crystal	symmetry	case	theory	remark	result
K2Pb2S3	C2/m	-	PET-OMAD-S (machine-learned potential)	-	lowest optical phonon at the zone centre (negative if imaginary) 36.20 cm⁻¹
AgHfSc2	P4/mmm	-	PET-OMat-S (machine-learned potential)	-	lowest optical phonon at the zone centre (negative if imaginary) 84.89 cm⁻¹
CuInMgPt	F-43m	-	DFT-PBEsol	-	lowest optical phonon at the zone centre (negative if imaginary) 87.70 cm⁻¹
Al2As5Ga2In	I-4m2	-	SevenNet-0 (machine-learned potential)	-	lowest optical phonon at the zone centre (negative if imaginary) 49.35 cm⁻¹
KAgO2	C2/c	-	DFT-PBEsol	-	lowest optical phonon at the zone centre (negative if imaginary) 95.04 cm⁻¹; mean electronic relative permittivity 3.843; long-wavelength refractive index (mean over directions) 1.960
Al5N2PAs2	R3m	at 4 GPa	DFT-PBEsol	-	lowest optical phonon at the zone centre (negative if imaginary) 45.65 cm⁻¹
AsNbP	C2/m	[001]–[010] shear strain: +3.6%	DFT-r2SCAN	-	lowest optical phonon at the zone centre (negative if imaginary) 143.0 cm⁻¹
Ge3SeTe2	C2/c	-	DFT-PBEsol	-	lowest optical phonon at the zone centre (negative if imaginary) -89.15 cm⁻¹
Al2S2Se2Sr	Cccm	-	PET-MAD-S 1.6+D3(BJ) (machine-learned potential)	-	lowest optical phonon at the zone centre (negative if imaginary) 55.14 cm⁻¹; mean lattice thermal conductivity at 300 K 2.316 W/(m K); mean lattice thermal conductivity at 300 K with a single isotope of each element 2.341 W/(m K)
MoNbSi5Ti	P4/mmm	-	PET-OMat-S (machine-learned potential)	doubtful: it relaxed to a cell whose proportions differ from the given one's by over 8%	lowest optical phonon at the zone centre (negative if imaginary) -69.64 cm⁻¹
LiSmS2	R-3m	+1.12% shear strain between [0001] and [11-20]	DFT-PBEsol	-	lowest optical phonon at the zone centre (negative if imaginary) 154.6 cm⁻¹
BiCs2LaS4	P2/m	lattice fixed to that of Cs2LaBiSe4	DFT-r2SCAN	-	lowest optical phonon at the zone centre (negative if imaginary) -71.88 cm⁻¹; mean electronic relative permittivity 5.310; long-wavelength refractive index (mean over directions) 2.304
In2La3Si	P-3m1	-	MACE-MPA-0 (machine-learned potential)	-	lowest optical phonon at the zone centre (negative if imaginary) 57.64 cm⁻¹
Ca2IO6Tl	R3	-	r²SCAN+D3(BJ)	-	lowest optical phonon at the zone centre (negative if imaginary) 67.33 cm⁻¹; mean electronic relative permittivity 3.832; long-wavelength refractive index (mean over directions) 1.958
SrH2GeO2BrCl	Cm	-	DFT-r2SCAN	-	lowest optical phonon at the zone centre (negative if imaginary) -198.5 cm⁻¹; mean electronic relative permittivity 3.643; long-wavelength refractive index (mean over directions) 1.909
Al2C2Ca	P-3m1	-	DFT-PBEsol	-	lowest optical phonon at the zone centre (negative if imaginary) 201.6 cm⁻¹
MgAu2ZnGa	P3m1	-	DFT-PBEsol	-	lowest optical phonon at the zone centre (negative if imaginary) 60.99 cm⁻¹
In3GaAs3Sb	R3m	-	DFT-PBEsol	-	lowest optical phonon at the zone centre (negative if imaginary) 33.00 cm⁻¹
C2LiLuO6	R-3	uniaxial [0001] strain of +1.6%	r²SCAN+D4	-	lowest optical phonon at the zone centre (negative if imaginary) 97.63 cm⁻¹; mean electronic relative permittivity 2.875; long-wavelength refractive index (mean over directions) 1.696; birefringence (extraordinary less ordinary index) -0.211
C4HfSnZr2	P3m1	-	DFT-PBEsol	-	lowest optical phonon at the zone centre (negative if imaginary) 60.82 cm⁻¹
MgCd2HgS4	Pm	-2.4% uniaxial strain along [001]	DFT-PBEsol	-	lowest optical phonon at the zone centre (negative if imaginary) 30.12 cm⁻¹
NbNi8V3	Immm	(001)-plane biaxial strain: -0.5%	DFT-PBEsol	-	lowest optical phonon at the zone centre (negative if imaginary) -69.08 cm⁻¹
NiPtRuSi3	R3m	-	DFT-r2SCAN	-	lowest optical phonon at the zone centre (negative if imaginary) 75.16 cm⁻¹
O2S	Aea2	under 3 GPa pressure	BEEF-vdW	-	lowest optical phonon at the zone centre (negative if imaginary) 73.66 cm⁻¹
SrBi2O4	C2/m	-1% uniaxial strain along [001]	rVV10	-	lowest optical phonon at the zone centre (negative if imaginary) 37.40 cm⁻¹
rock-salt CdO	-	(001)-plane biaxial strain: -1.6%	DFT-r2SCAN	-	lowest optical phonon at the zone centre (negative if imaginary) 212.8 cm⁻¹
HfPtS4	P-3m1	+2% biaxial strain in the (0001) plane	DFT (LDA)	-	lowest optical phonon at the zone centre (negative if imaginary) 32.10 cm⁻¹
LaNaSe4Sr2	P2/m	(001)-plane biaxial strain: -0.5%	DFT-PBEsol	-	lowest optical phonon at the zone centre (negative if imaginary) 61.32 cm⁻¹; mean electronic relative permittivity 5.898; long-wavelength refractive index (mean over directions) 2.429
Au2BaSn2	I4/mmm	[110]–[001] shear strain: +4.5%	DFT-HSE06	-	lowest optical phonon at the zone centre (negative if imaginary) 45.58 cm⁻¹
Al7As2Sb5	R3m	-	DFT-HSE06	-	lowest optical phonon at the zone centre (negative if imaginary) 33.60 cm⁻¹
NaAuP2	Cm	-	MACE-MPA-0 (machine-learned potential)	-	lowest optical phonon at the zone centre (negative if imaginary) 91.38 cm⁻¹
CaIn2O4	Cmcm	(100)-plane biaxial strain: +0.5%	SevenNet-l3i5+D3(BJ) (machine-learned potential)	-	lowest optical phonon at the zone centre (negative if imaginary) 51.22 cm⁻¹